Calculated properties

Compound; Space group; Case; Theory; Remark; Result
WTi; Cmmm, No. 65; uniaxial strain ε = +3% along [010]; r2SCAN; doubtful; total energy per atom referenced to zero strain 9.392 meV atom⁻¹
hexagonal LaCl3; P63/m, No. 176; -2.4% equibiaxial strain in (0001), other strain components zero; PBE; -; "total energy per atom referenced to zero strain 6.689 meV atom⁻¹; mean in-plane stress σ∥ (positive = tensile) -1.730 GPa"
In4PAs3; P-43m; +1.6% uniaxial strain along [111]; PET-OMAD-S (machine-learned potential); -; "total energy per atom referenced to zero strain 1.965 meV atom⁻¹; stress along the uniaxial loading direction (positive for tension) 1.428 GPa"
trigonal Te; P3121, No. 152; uniaxial strain ε = +2% along [11-20]; LDA; -; "total energy per atom referenced to zero strain 1.010 meV atom⁻¹; stress along the uniaxial loading direction (positive for tension) 0.633 GPa"
Ni2PdFe; R3m, No. 160; -3% [0001] uniaxial strain, lateral dimensions fixed; MACE-MPA-0 (machine-learned potential); -; "total energy per atom referenced to zero strain 13.17 meV atom⁻¹; stress along the uniaxial loading direction (positive for tension) -11.50 GPa"
CdCl2; R-3m, No. 166; [1-100]–[0001] shear strain: +3%; rev-vdW-DF2; -; "total energy per atom referenced to zero strain 0.458 meV atom⁻¹; tangential stress 0.178 GPa"
TiTaV2C4; P2/c, No. 13; +1.5% (100) biaxial strain; PET-OMAD-S (machine-learned potential); -; "total energy per atom referenced to zero strain 6.267 meV atom⁻¹; mean in-plane stress σ∥ (positive = tensile) 7.011 GPa"
wurtzite CdS; -; +2.4% (0001) biaxial strain; PBEsol; -; "total energy per atom referenced to zero strain 7.674 meV atom⁻¹; mean in-plane stress σ∥ (positive = tensile) 2.188 GPa"
Ti2TaNbRu4; P4/mmm; -1% uniaxial strain along [110]; PET-OMAD-S (machine-learned potential); -; "total energy per atom referenced to zero strain 0.869 meV atom⁻¹; stress along the uniaxial loading direction (positive for tension) -1.856 GPa"
wurtzite InAs; P63mc; -2% uniaxial strain along [1-100]; GFN1-xTB (tight binding); -; "total energy per atom referenced to zero strain 1.517 meV atom⁻¹; stress along the uniaxial loading direction (positive for tension) -0.861 GPa"
In2Sc5N7; I4/mmm, No. 139; -1.5% (001) biaxial strain; PET-OMat-S (machine-learned potential); -; "total energy per atom referenced to zero strain 6.444 meV atom⁻¹; mean in-plane stress σ∥ (positive = tensile) -5.989 GPa"
rhombohedral TiBaO3; -; -1% (0001) biaxial strain; revPBE; -; "total energy per atom referenced to zero strain 2.411 meV atom⁻¹; mean in-plane stress σ∥ (positive = tensile) -2.631 GPa"
TiHfN2; Pmmn, No. 59; -2% (001) biaxial strain; PET-MAD-S 1.6 (machine-learned potential); -; "total energy per atom referenced to zero strain 13.50 meV atom⁻¹; mean in-plane stress σ∥ (positive = tensile) -10.45 GPa"
wurtzite AlP; P63mc; +2% uniaxial strain along [1-100]; PBEsol; -; "total energy per atom referenced to zero strain 3.109 meV atom⁻¹; stress along the uniaxial loading direction (positive for tension) 2.452 GPa"
Fe2CoNiB4; Pm; -1.5% biaxial strain in the (100) plane; MACE-MPA-0 (machine-learned potential); -; "total energy per atom referenced to zero strain 4.905 meV atom⁻¹; mean in-plane stress σ∥ (positive = tensile) -6.896 GPa"
HfZr3O8; Amm2, No. 38; uniaxial strain ε = -1% along [100]; SevenNet-0 (machine-learned potential); -; "total energy per atom referenced to zero strain 0.701 meV atom⁻¹; stress along the uniaxial loading direction (positive for tension) -1.938 GPa"
Ni10ZrBa; P6/mmm, No. 191; +1% (0001) biaxial strain; CHGNet 0.3.0 (machine-learned potential); -; "total energy per atom referenced to zero strain 1.984 meV atom⁻¹; mean in-plane stress σ∥ (positive = tensile) 2.414 GPa"
ZnCdSeTe; R3m, No. 160; +1.6% equibiaxial strain in (0001), other strain components zero; PET-MAD-S 1.6 (machine-learned potential); -; "total energy per atom referenced to zero strain 4.817 meV atom⁻¹; mean in-plane stress σ∥ (positive = tensile) 1.624 GPa"
rock-salt TiN; Fm-3m; +1.5% uniaxial strain along [001]; PET-OMat-S (machine-learned potential); -; "total energy per atom referenced to zero strain 2.844 meV atom⁻¹; stress along the uniaxial loading direction (positive for tension) 6.194 GPa"
Cu5Mn; P2/m, No. 10; uniaxial strain ε = +1.5% along [001]; MACE-MPA-0 (machine-learned potential); -; "total energy per atom referenced to zero strain 1.682 meV atom⁻¹; stress along the uniaxial loading direction (positive for tension) 2.885 GPa"
InCu2ScO4; C2/m, No. 12; +3% (010) biaxial strain; PBEsol; -; "total energy per atom referenced to zero strain 20.53 meV atom⁻¹; mean in-plane stress σ∥ (positive = tensile) 8.297 GPa"
cubic InN; -; -3% (001) biaxial strain; PET-OMat-S (machine-learned potential); -; "total energy per atom referenced to zero strain 13.84 meV atom⁻¹; mean in-plane stress σ∥ (positive = tensile) -4.703 GPa"
SnTiBa2O6; P4/mmm, No. 123; +1% (001) biaxial strain; PBE; -; "total energy per atom referenced to zero strain 2.203 meV atom⁻¹; mean in-plane stress σ∥ (positive = tensile) 2.720 GPa"
Si3CGe2; Imm2, No. 44; +3% (001) biaxial strain; SevenNet-l3i5 (machine-learned potential); doubtful: it relaxed to a cell whose proportions differ from the given one's by over 8%; "total energy per atom referenced to zero strain 11.12 meV atom⁻¹; mean in-plane stress σ∥ (positive = tensile) 3.303 GPa"